{"compound": "Pa1 Rb2 Te4 U1", "space_group": "P2/m", "method": "r2SCAN+rVV10", "⟨V_Bader⟩(Rb) [Å³]": 29.5, "⟨V_Bader⟩(Pa) [Å³]": 24.8, "⟨V_Bader⟩(U) [Å³]": 24.8, "⟨V_Bader⟩(Te) [Å³]": 48.2}
{"compound": "NaBa3SbO6", "space_group": "R-3c", "method": "r2SCAN", "⟨V_Bader⟩(Na) [Å³]": 8.5, "⟨V_Bader⟩(Ba) [Å³]": 24.1, "⟨V_Bader⟩(Sb) [Å³]": 9.1, "⟨V_Bader⟩(O) [Å³]": 15.4}
{"compound": "BaNiUS4", "space_group": "P-1", "method": "r2SCAN", "⟨V_Bader⟩(Ba) [Å³]": 26.7, "⟨V_Bader⟩(Ni) [Å³]": 11.8, "⟨V_Bader⟩(U) [Å³]": 19.1, "⟨V_Bader⟩(S) [Å³]": 26.6}
{"compound": "Cr3 Ga2 Mn2", "space_group": "R-3m", "method": "r2SCAN", "⟨V_Bader⟩(Cr) [Å³]": 13.3, "⟨V_Bader⟩(Mn) [Å³]": 13.3, "⟨V_Bader⟩(Ga) [Å³]": 16.2}
{"compound": "Au2 La1 Sr1", "space_group": "Amm2", "method": "r2SCAN", "⟨V_Bader⟩(Sr) [Å³]": 19.7, "⟨V_Bader⟩(La) [Å³]": 24.9, "⟨V_Bader⟩(Au) [Å³]": 34.4}
{"compound": "B4 Mo3 O12 Pb1", "space_group": "C2", "method": "r2SCAN+U", "⟨V_Bader⟩(Pb) [Å³]": 20.0, "⟨V_Bader⟩(Mo) [Å³]": 12.0, "⟨V_Bader⟩(B) [Å³]": 1.5, "⟨V_Bader⟩(O) [Å³]": 13.5}
{"compound": "Ba2 O6 Pa1 Tl1", "space_group": "C2/m", "method": "r2SCAN", "⟨V_Bader⟩(Tl) [Å³]": 15.4, "⟨V_Bader⟩(Ba) [Å³]": 24.0, "⟨V_Bader⟩(Pa) [Å³]": 15.2, "⟨V_Bader⟩(O) [Å³]": 14.7}
{"compound": "Rb3Nd2SmO6", "space_group": "C2/m", "method": "r2SCAN", "⟨V_Bader⟩(Rb) [Å³]": 24.3, "⟨V_Bader⟩(Nd) [Å³]": 17.3, "⟨V_Bader⟩(Sm) [Å³]": 16.1, "⟨V_Bader⟩(O) [Å³]": 16.7}
{"compound": "Ga2 Ir1 Zr2", "space_group": "P4/mnc", "method": "r2SCAN", "⟨V_Bader⟩(Zr) [Å³]": 14.5, "⟨V_Bader⟩(Ir) [Å³]": 24.7, "⟨V_Bader⟩(Ga) [Å³]": 17.0}
{"compound": "Bi2 La4 N2 Sb1", "space_group": "C2/m", "method": "r2SCAN+rVV10", "⟨V_Bader⟩(La) [Å³]": 23.3, "⟨V_Bader⟩(Bi) [Å³]": 46.6, "⟨V_Bader⟩(Sb) [Å³]": 37.9, "⟨V_Bader⟩(N) [Å³]": 17.3}
{"compound": "VPd5Cu2", "space_group": "I4/mmm", "method": "r2SCAN", "⟨V_Bader⟩(V) [Å³]": 10.1, "⟨V_Bader⟩(Pd) [Å³]": 15.8, "⟨V_Bader⟩(Cu) [Å³]": 11.1}
{"compound": "Y6Au5", "space_group": "Immm", "method": "r2SCAN", "⟨V_Bader⟩(Y) [Å³]": 17.1, "⟨V_Bader⟩(Au) [Å³]": 33.9}